Computed values

| formula | space group | method | remark | maximum zone-center phonon frequency (no LO-TO splitting) [cm⁻¹] |
|---|---|---|---|---|
| AgAlCsF6 | C2 | DFT-r2SCAN | without LO-TO splitting | 616 |